Computed values

With r2SCAN meta-GGA, we obtain for NbIrSi (P6̄2m) (non-spin-polarized) a mass density of 11.68 g cm⁻³, a cohesion energy of 6.90 eV atom⁻¹ and a total density of states (TDOS) at E_F of 0.752 per eV per atom. With r2SCAN+rVV10, we obtain for Ba3Y4O9 (R32) a mass density of 5.60 g cm⁻³, an energy relative to competing phases of 31 meV atom⁻¹ and a cohesion energy of 6.62 eV atom⁻¹. Calculations on eta-carbide-type Ti₃Cu₃O with r2SCAN meta-GGA yield a mass density of 6.68 g cm⁻³, an energy relative to competing phases of 4 meV atom⁻¹, a cohesion energy of 4.99 eV atom⁻¹ and a total density of states (TDOS) at E_F of 0.59 per eV per atom. With r2SCAN meta-GGA, we obtain for AuTl₂Sn₃ (P3̄m1) a mass density of 9.44 g cm⁻³, an energy relative to competing phases of 111 meV atom⁻¹, a cohesion energy of 2.83 eV atom⁻¹ and a total density of states (TDOS) at E_F of 0.42 per eV per atom. Calculations on Ga2V3O8 (Cmce) with r2SCAN+rVV10 yield a mass density of 5.08 g cm⁻³, an energy relative to competing phases of 42 meV atom⁻¹ and a cohesion energy of 5.82 eV atom⁻¹. Calculations on Ba₄HfTi₃O₁₂ (I4mm) with r2SCAN+rVV10 yield a mass density of 6.71 g cm⁻³, an energy relative to competing phases of 6 meV atom⁻¹ and a cohesion energy of 6.77 eV atom⁻¹. Calculations on Ca2Pd4Ge3 (Cmcm) with r2SCAN meta-GGA yield a mass density of 6.78 g cm⁻³, an energy relative to competing phases of 135 meV atom⁻¹, a cohesion energy of 4.21 eV atom⁻¹ and a total density of states (TDOS) at E_F of 0.56 per eV per atom. With r2SCAN meta-GGA, we obtain for Cu2ZnSiTe3S (Cm) a mass density of 5.46 g cm⁻³, an energy relative to competing phases of 48 meV atom⁻¹ and a cohesion energy of 3.27 eV atom⁻¹. With r2SCAN meta-GGA, we obtain for La₄Ni₃Au (Pmm2) a mass density of 8.02 g cm⁻³, an energy relative to competing phases of 22 meV atom⁻¹, a cohesion energy of 4.54 eV atom⁻¹ and a total density of states (TDOS) at E_F of 0.80 per eV per atom. Calculations on CaPtO₃ (Cmcm) with r2SCAN+rVV10 yield a mass density of 8.32 g cm⁻³, an energy relative to competing phases of -35 meV atom⁻¹ and a cohesion energy of 5.20 eV atom⁻¹. Calculations on Cd₃ClF₅ (R3̄m) with r2SCAN+rVV10 yield a mass density of 5.83 g cm⁻³, an energy relative to competing phases of 2 meV atom⁻¹ and a cohesion energy of 3.43 eV atom⁻¹. Calculations on Cd₂Ga₂Se₅ (P2₁) with r2SCAN+rVV10 yield a mass density of 5.44 g cm⁻³, an energy relative to competing phases of 5 meV atom⁻¹ and a cohesion energy of 3.20 eV atom⁻¹. Calculations on o-Zr₃N₄ with r2SCAN+rVV10 yield a mass density of 6.34 g cm⁻³, an energy relative to competing phases of -37 meV atom⁻¹ and a cohesion energy of 7.18 eV atom⁻¹. Experiment gives Zr3N4 (cubic (c-Zr3N4), I-43d) a density of 7.15 g/cm³. Calculations on Pd5Al2Si (Pbam) with DFT-LDA yield a mass density of 9.33 g cm⁻³, an energy relative to competing phases of 23 meV atom⁻¹ and a total density of states (TDOS) at E_F of 0.38 per eV per atom. With r2SCAN+U, we obtain for Zn₂WO₄ (C2/c) a mass density of 6.71 g cm⁻³ and an energy relative to competing phases of 133 meV atom⁻¹. Calculations on Sc₃In₆Zr₆CTe₁₈ (Cm) (non-spin-polarized) with r2SCAN+rVV10 yield a mass density of 5.91 g cm⁻³, a cohesion energy of 4.25 eV atom⁻¹ and a total density of states (TDOS) at E_F of 0.308 per eV per atom. Calculations on Ti₆ON (P3̄1c) with r2SCAN meta-GGA yield a mass density of 4.84 g cm⁻³, an energy relative to competing phases of 17 meV atom⁻¹, a cohesion energy of 5.77 eV atom⁻¹ and a total density of states (TDOS) at E_F of 0.48 per eV per atom. Calculations on PdCd (P4/mmm) with r2SCAN meta-GGA yield a mass density of 10.74 g cm⁻³, an energy relative to competing phases of -51 meV atom⁻¹, a cohesion energy of 3.04 eV atom⁻¹ and a total density of states (TDOS) at E_F of 0.24 per eV per atom. Calculations on WMn₂Ni₉ (P4/mmm) with r2SCAN meta-GGA yield a mass density of 10.02 g cm⁻³, an energy relative to competing phases of 30 meV atom⁻¹, a cohesion energy of 4.82 eV atom⁻¹ and a total density of states (TDOS) at E_F of 0.54 per eV per atom. With r2SCAN meta-GGA, we obtain for PbAs₂O₆ (P3̄1m) a mass density of 6.57 g cm⁻³, an energy relative to competing phases of -67 meV atom⁻¹ and a cohesion energy of 4.24 eV atom⁻¹. As measured, it has a density of 6.42 g/cm³ (288 K). Calculations on Zr3CSb (Cmcm) with r2SCAN meta-GGA yield a mass density of 7.20 g cm⁻³, a cohesion energy of 6.35 eV atom⁻¹ and a total density of states (TDOS) at E_F of 0.453 per eV per atom. With r2SCAN meta-GGA, we obtain for Ca5Mg (P-62m) a mass density of 1.59 g cm⁻³, an energy relative to competing phases of 39 meV atom⁻¹, a cohesion energy of 2.01 eV atom⁻¹ and a total density of states (TDOS) at E_F of 0.55 per eV per atom. With r2SCAN meta-GGA, we obtain for double perovskite Sr₂YTaO₆ a mass density of 6.38 g cm⁻³, an energy relative to competing phases of -45 meV atom⁻¹ and a cohesion energy of 6.74 eV atom⁻¹. Calculations on Ga3AlO6 (R-3) with r2SCAN meta-GGA yield a mass density of 5.90 g cm⁻³, an energy relative to competing phases of 21 meV atom⁻¹ and a cohesion energy of 5.29 eV atom⁻¹.